formula	space group	method	remark	result
Ba$_{2}$ZrO$_{4}$(001) (I4/mmm)/SrZrO$_{3}$(100) (Pm$\bar{3}$m)	-	r2SCAN+rVV10	-	work of separation 2.66 J/m²; shortest distance across 2.12 Å; interface dipole -1.12 eV
Na$_{2}$PtO$_{2}$(010) (Immm)/CaCl$_{2}$(110) (Pnnm), coincidence cell 2	-	r2SCAN+rVV10 with HSE06 band edges	-	valence offset (film less substrate) 2.37 eV; conduction offset (film less substrate) -1.48 eV
HfS$_{2}$(0001) (P$\bar{3}$m1)/B$_{6}$O(0001) (R$\bar{3}$m)	-	r2SCAN+rVV10	-	work of separation 0.724 J/m²; shortest distance across 1.86 Å; interface dipole 1.03 eV
I4/mcm Ta2Ni(110) on Fm-3m Cu(100), fit 3	-	r2SCAN+rVV10	-	work of separation 4.32 J/m²; shortest distance across 2.52 Å; contact potential -0.658 eV
P42/mnm TiO2(110) on Cccm SrGa2Te4(010)	-	r2SCAN+rVV10 with HSE06 band edges	-	valence offset (film less substrate) -2.97 eV; conduction offset (film less substrate) -0.445 eV
Mo$_{2}$GaC(0001) (P6$_{3}$/mmc)/Si(100) (Fd$\bar{3}$m)	-	r2SCAN+rVV10	this method failed a lab check: work of separation	work of separation 3.96 J/m²
Li$_{4}$Ta$_{3}$NbO$_{12}$	#146	DFT (r2SCAN)	-	electronic permittivity by r2SCAN 4.72
RbH(100) (Fm$\bar{3}$m)/TiO$_{2}$(100) (P4$_{2}$/mnm)	-	r2SCAN+rVV10	-	work of separation 0.290 J/m²; shortest distance across 3.07 Å; interface dipole -1.81 eV
Mo(110) (Im$\bar{3}$m)/SrMg$_{2}$Sb$_{2}$(10$\bar{1}$1) (P$\bar{3}$m1), coincidence cell 2	-	r2SCAN+rVV10	this method failed a lab check: work of separation	work of separation 1.69 J/m²
C(0001) (P6$_{3}$/mmc)/Ag$_{2}$ZnSnS$_{4}$(110) (I$\bar{4}$2m)	-	r2SCAN+rVV10	this method failed a lab check: work of separation	work of separation 0.205 J/m²
Pmn21 WTe2(001) on R-3m Bi2Se3(0001)	-	r2SCAN+rVV10 with HSE06 band edges	this method failed a lab check: a barrier's change between two metals on one substrate	hole barrier 0.844 eV
P63/mmc Hf3Al3C5(0001) on R-3c AlF3(10-11)	-	r2SCAN+rVV10 with HSE06 band edges	this method failed a lab check: a barrier's change between two metals on one substrate	electron barrier 2.95 eV; hole barrier 7.80 eV
Ta$_{2}$Te$_{3}$(20$\bar{1}$) (C2/m)/K$_{2}$PdCl$_{4}$(100) (P4/mmm) stack	-	r2SCAN+rVV10 with HSE06 band edges	this method failed a lab check: a barrier's change between two metals on one substrate	electron barrier 1.68 eV; hole barrier 1.36 eV
Al(100) (Fm$\bar{3}$m)/MgSe(100) (Fm$\bar{3}$m)	-	r2SCAN+rVV10	this method failed a lab check: work of separation	work of separation 0.449 J/m²
Pnma LaScO3(100) on I-42d CuInS2(110)	-	r2SCAN+rVV10 with HSE06 band edges	-	valence offset (film less substrate) -1.89 eV; conduction offset (film less substrate) 2.76 eV
F-43m TiNiSn(110) on Pn-3m Cu2O(110)	-	r2SCAN+rVV10 with HSE06 band edges	-	valence offset (film less substrate) 0.778 eV; conduction offset (film less substrate) -0.578 eV
O impurity in Ag at T = 650 K	-	DFT (r2SCAN)	-	free energy of segregation to grain boundaries -0.361 eV; segregation energy at the deepest site -0.703 eV; volume added per dissolved atom 13.2 Å³
Im-3m Nb(110) on F-43m BAs(110)	-	r2SCAN+rVV10	this method failed a lab check: work of separation	work of separation 3.97 J/m²
ZrB$_{2}$(0001) (P6/mmm)/InP(111)B (F$\bar{4}$3m)	-	r2SCAN+rVV10	this method failed a lab check: work of separation	work of separation 3.72 J/m²
Pd$_{3}$Ni gate on a-ZrO$_{2}$	-	DFT (r2SCAN)	a learned potential made the glass	work function of the parted electrode 4.84 eV; unrelaxed work of separation 1.53 J/m²
Hf$_{3}$Al$_{3}$C$_{5}$(0001) (P6$_{3}$/mmc)/CdSe(110) (F$\bar{4}$3m) stack	-	r2SCAN+rVV10 with HSE06 band edges	this method failed a lab check: a barrier's change between two metals on one substrate	electron barrier -0.127 eV; hole barrier 1.52 eV
I4/m Ti5Te4(100) on P2/c MgWO4(110)	-	r2SCAN+rVV10	this method failed a lab check: work of separation	work of separation 0.819 J/m²
TiRu(111) (Pm$\bar{3}$m)/TaNi$_{2}$(110) (I4/mmm)	-	r2SCAN+rVV10	-	work of separation 5.01 J/m²; shortest distance across 2.30 Å; contact potential -0.612 eV
LaZn$_{5}$(10$\bar{1}$0) (P6/mmm)/BaTiO$_{3}$(110) (P4mm)	-	r2SCAN+rVV10	-	shortest distance across 2.44 Å; interface dipole -0.490 eV
TbHg(110) (Pm$\bar{3}$m)/Sr$_{3}$P$_{2}$O$_{8}$(01$\bar{1}$2) (R$\bar{3}$m) stack, coincidence cell 2	-	r2SCAN+rVV10 with HSE06 band edges	this method failed a lab check: a barrier's change between two metals on one substrate; 4f levels left out	electron barrier 2.53 eV; hole barrier 5.01 eV
NaYS$_{2}$(10$\bar{1}$4) (R$\bar{3}$m)/Ge(100) (Fd$\bar{3}$m)	-	r2SCAN+rVV10 with HSE06 band edges	-	valence offset (film less substrate) -2.63 eV; conduction offset (film less substrate) -0.116 eV
Pm-3m LuPd(110) on Pnma SrSnO3(001)	-	r2SCAN+rVV10 with HSE06 band edges	this method failed a lab check: a barrier's change between two metals on one substrate	electron barrier -0.208 eV; hole barrier 3.78 eV
P63mc CdBr2(0001) on I-42d CuInSe2(101)	-	r2SCAN+rVV10 with HSE06 band edges	-	valence offset (film less substrate) -2.27 eV; conduction offset (film less substrate) 0.873 eV
amorphous SiO2/HfO2 with an oxide layer of 75% Na and 25% Be	-	DFT (r2SCAN)	a learned potential made the glass	threshold shift -1.35 V; added thickness 1.42 Å; energy per cation from its crystalline oxide -0.942 eV
TiN(100) (Fm$\bar{3}$m)/Ba$_{2}$CaWO$_{6}$(110) (I4/m) stack	-	r2SCAN+rVV10 with HSE06 band edges	this method failed a lab check: a barrier's change between two metals on one substrate	electron barrier 0.962 eV; hole barrier 3.28 eV
ZnS(100) (F$\bar{4}$3m)/Rb$_{2}$Se$_{3}$(010) (Cmc2$_{1}$)	-	r2SCAN+rVV10	-	work of separation 0.588 J/m²; shortest distance across 2.39 Å; interface dipole 1.69 eV
Ia-3 Tm2O3(110) on Fm-3m CaF2(110)	-	r2SCAN+rVV10 with HSE06 band edges	4f levels left out	valence offset (film less substrate) 3.14 eV; conduction offset (film less substrate) -0.707 eV